{"formula": "the reaction SiH2I2* → SiHI2* + H* on Si-terminated tetragonal MoSi2(112) precovered with 16.9 Si per nm²", "case": "1.24 nm² cell", "xc": "harmonic transition-state theory on r2SCAN+rVV10//rev-vdW-DF2", "remark": "the same calculation in rev-vdW-DF2 missed its lab check on clean surfaces' barriers; the surface itself rearranges; the layer rearranges into a lower form than its reference; the layer has a lower arrangement that the search missed; counts from the reactant's rearranged layer; a lower path, on which other bonds change too, may exist", "log10 of the forward rate constant in s⁻¹ (200 °C)": 9.5, "log10 of the forward rate constant in s⁻¹ (300 °C)": 10.0, "log10 of the forward rate constant in s⁻¹ (400 °C)": 10.4, "log10 of the backward rate constant in s⁻¹ (300 °C, per site at unit coverages)": -3.8}